Calculated properties

Compound; Symmetry; System; Theory; Remark; Result
Au8In3; C2/m; -; DFT (r2SCAN); -; "⟨V_Bader⟩(Au) 19.6 Å3; ⟨V_Bader⟩(In) 15.6 Å3"
Ru3Rh; P-6m2, #187; -; DFT (r2SCAN); -; "ruthenium 4d occupation number per atom 7.1; band center ε_4d − E_F of occupied Ru states -3.33 eV; rhodium 4d occupation number per atom 8.1; band center ε_4d − E_F of occupied Rh states -3.30 eV"
LaAgP2Se6; P-31c; -; r2SCAN+rVV10 shifted to the HSE06 gap; -; "ordinary index n_o at 589 nm (E ⊥ c) 2.96; n (E ∥ c, λ = 589 nm) 2.61"
PaHTe2; R3m, #160; -; r2SCAN+rVV10 shifted to the HSE06 gap; -; "long-wavelength refractive index 3.38; clamped-ion dielectric permittivity ε(∞) 11.4; refractive index at a wavelength of 589 nm 5.39; long-wavelength birefringence 0.179; birefringence (λ = 589 nm) 1.385; energy at which direct absorption first reaches 1 per micrometre 1.85 eV"
CuGeTeO6; C2/c, #15; -; r2SCAN+U; -; calculated energy gap 2.03 eV
AgCrTe2; R3m, #160; -; r2SCAN+rVV10; -; E_form -0.28 eV/atom
Zr11Ni4Zn9; Cmmm, #65; -; DFT (r2SCAN); -; "zirconium 4d occupation number per atom 3.4; band center ε_4d − E_F of occupied Zr states -1.97 eV; nickel 3d occupation number per atom 8.8; band center ε_3d − E_F of occupied Ni states -2.69 eV; zinc 3d occupation number per atom 9.9; band center ε_3d − E_F of occupied Zn states -7.19 eV"
LiAuI2; R-3m, #166; -; r2SCAN+rVV10; -; "ΔE_hull 104 meV atom⁻¹; crystal binding energy relative to isolated atoms 2.69 eV/atom; crystallographic density D_x 5.77 g/cm³; formation energy with SOC -0.571 eV/atom"
BaPt2Ge; Pmmn, #59; -; DFT (r2SCAN); -; "barium 5p occupation number per atom 6.0; band center ε_5p − E_F of occupied Ba states -13.91 eV; platinum 5d occupation number per atom 9.2; band center ε_5d − E_F of occupied Pt states -3.48 eV; germanium 4s occupation number per atom 1.5; band center ε_4s − E_F of occupied Ge states -9.43 eV"
PtRhS4; C2/m, #12; -; r2SCAN+rVV10; -; "V_zz at the Rh nucleus 3.97 ×10²¹ V/m²; EFG asymmetry parameter η at the Rh site 0.38"
YbPdAl; Pnma, #62; -; DFT (r2SCAN); -; "avg. Bader charge (Yb) 1.35 e; avg. Bader charge (Pd) -2.34 e; avg. Bader charge (Al) 0.99 e"
CaScGa2Al2; P-3m1, #164; -; DFT (r2SCAN); -; "V_zz at the Ca nucleus -0.41 ×10²¹ V/m²; EFG asymmetry parameter η at the Ca site 0.00; size of the Ca NMR quadrupolar coupling C_Q 0.401 MHz; highest NQR transition frequency for Ca 0.086 MHz; V_zz at the Sc nucleus -0.46 ×10²¹ V/m²; EFG asymmetry parameter η at the Sc site 0.00"
HfIn; P4/mmm, #123; -; DFT (r2SCAN); -; "imaginary dielectric function ε_2 (interband only) at 3 eV 16; imaginary dielectric function ε_2 (interband only) at 5 eV 12"
Nb3Fe8Rh; P3m1, #156; -; DFT (r2SCAN); -; DOS at E_F 1.04 per eV per atom
La3CeO4Cl4; Pmm2; -; r2SCAN+U; -; "⟨V_Bader⟩(La) 19.0 Å3; ⟨V_Bader⟩(Ce) 18.5 Å3; ⟨V_Bader⟩(O) 12.8 Å3; ⟨V_Bader⟩(Cl) 26.8 Å3"
Mg2Pd3Au2; C2/m, #12; -; DFT (r2SCAN); -; "minimum Pd–Pd interatomic distance 2.74 Å; shortest Mg–Pd distance 2.75 Å; shortest Mg–Au distance 2.76 Å"
Y2TaNi9; P4/mmm, #123; -; DFT (r2SCAN); -; compression modulus 157 GPa
Er2SiO5; P21/c; -; hybrid DFT (HSE06); 4f levels left out; calculated energy gap 6.52 eV
CsKSb2O4; C2, #5; -; r2SCAN shifted to the HSE06 gap; -; "refractive index at 589 nm for light polarized along b 1.83; refractive index at 589 nm for light polarized almost perpendicular to the bc plane 1.89; principal refractive index at 589 nm (axis inclined 5° to c) 2.00"
GdPuBr6; C2, #5; 155Gd Mössbauer parameters; r2SCAN+rVV10; -; "isomer shift δ at the Gd site referred to a source embedded in SmPd3 0.53 mm/s; quadrupolar coupling constant at the Gd nucleus 1.08 mm/s; V_zz at the Gd nucleus 2.46 ×10²¹ V/m²; EFG asymmetry parameter η at the Gd site 0.13"
MoNiGe; Pnma, #62; -; DFT (r2SCAN); -; "imaginary dielectric function ε_2 (interband only) at 0.5 eV 73; imaginary dielectric function ε_2 (interband only) at 0.75 eV 57; imaginary dielectric function ε_2 (interband only) at 1 eV 37; imaginary dielectric function ε_2 (interband only) at 1.25 eV 28; imaginary dielectric function ε_2 (interband only) at 1.5 eV 27; imaginary dielectric function ε_2 (interband only) at 2 eV 25"
Hf4FeSi; P4/mcc; -; r2SCAN+SOC; -; "magnetocrystalline anisotropy energy per unit volume -5.93 MJ/m³; magnetic anisotropy energy (MAE) -4.1 meV per magnetic atom; spin-only magnetisation 0.09 T"
Mn2O2Se; I4/mmm, #139; -; DFT (r2SCAN); -; "shortest Mn–O distance 2.06 Å; shortest Mn–Se distance 2.73 Å"
C6H8Li2O4; P-1, #2; -; r2SCAN+rVV10; -; "intralayer electron effective mass 14 m_0; electron DOS effective mass 9.7 m_0; conduction-band effective DOS at 300 K 7.6e+20 cm⁻³; energy separation to the next conduction band 0.07 eV; hole eff. mass 22 m_0; hole effective mass parallel to the layers 34 m_0"
Sc5IrPt2In2; P4/mbm, #127; -; DFT (r2SCAN); -; "imaginary dielectric function ε_2 (interband only) at 0.5 eV 74; imaginary dielectric function ε_2 (interband only) at 0.75 eV 57; imaginary dielectric function ε_2 (interband only) at 1 eV 35; imaginary dielectric function ε_2 (interband only) at 1.25 eV 29; imaginary dielectric function ε_2 (interband only) at 1.5 eV 31; imaginary dielectric function ε_2 (interband only) at 2 eV 21"
vanadium disulfate; C2/m, #12; -; r2SCAN+U+rVV10; -; "shortest S–O distance 1.41 Å; shortest V–O distance 1.89 Å"
Mn2TiSb; Fm-3m, #225; -; DFT (r2SCAN); -; "magnitude of m_s(Mn) with SOC 3.42 μB; magnitude of m_s(Ti) with SOC 1.37 μB; total spin magnetic moment with spin-orbit coupling 5.07 μB per formula unit"
BaNiZn3; Pm-3m, #221; -; DFT (r2SCAN); -; volume 21.1 Å³/atom
La6ZrO12; R-3; -; DFT (r2SCAN); -; "μ_0M 0.075 T; spin polarization at E_F -99 %"
Ba5In2Sn5; C2/m; -; DFT (r2SCAN); -; E_form -0.66 eV/atom
Sc8C3OS3; R-3m, #166; -; DFT (r2SCAN); -; "imaginary dielectric function ε_2 (interband only) at 0.5 eV 38; imaginary dielectric function ε_2 (interband only) at 0.75 eV 22; imaginary dielectric function ε_2 (interband only) at 1 eV 8.3; imaginary dielectric function ε_2 (interband only) at 1.25 eV 6.0; imaginary dielectric function ε_2 (interband only) at 1.5 eV 3.6; imaginary dielectric function ε_2 (interband only) at 2 eV 5.5"
GdV(PO4)2; C2, #5; -; r2SCAN+U; -; total magnetic moment per atom 0.00 Bohr magnetons per atom